Computed values

r2SCAN+rVV10 run on 4H polytype SiC(112̄0), adsorbed Br coverage 1.9 nm⁻² on the initially clean surface, in-plane supercell area: 1.07 nm2 (remark: from a provisional projection) finished: ⟨ICOHP⟩ of Br–C bonds, added Br bound to 1 C = -6.02 eV, average Br–C ICOBI of added Br atoms coordinated to 1 C = 0.92